Within vdW-DF-C09, TaNbSb2O10 (Pm) (ε_biax = +1.2% in the (001) plane) is found to have an orientationally averaged effective hole mass (harmonic average) of 2.544 m_e. Within DFT (LDA), GeSi5N8 (Pm) is found to have an orientationally averaged effective hole mass (harmonic average) of 1.028 m_e. Within DFT (LDA), Na2TaNbO6 (R-3) (remark: doubtful) is found to have an orientationally averaged effective hole mass (harmonic average) of 3.759 m_e. Within DFT-r2SCAN, cubic spinel cadmium indate is found to have an orientationally averaged effective hole mass (harmonic average) of 1.795 m_e. Within revPBE+D3(BJ), InAlS3 (Cm) is found to have an orientationally averaged effective hole mass (harmonic average) of 0.674 m_e. Within DFT (LDA), Sr2TiPbO6 (P4/mmm) (remark: doubtful) is found to have an orientationally averaged effective hole mass (harmonic average) of 0.531 m_e. Within GLLB-SC, ZrO2 (P42/nmc) (+3% uniaxial strain along [110], other dimensions held) (remark: doubtful) is found to have an orientationally averaged effective hole mass (harmonic average) of 1.831 m_e. Experiment gives SiC (6H, P63mc) a hole mass of 1 m_e (p-type, Hall measurements). 10H-silicon carbide (P3m1) (+3.6% strain applied along the [1-100] axis) was studied in DFT-PBE, where its orientationally averaged effective hole mass (harmonic average) equals 0.660 m_e, its strain energy Es equals 18.70 meV atom⁻¹ and its σ (uniaxial, tension positive) equals 15.73 GPa.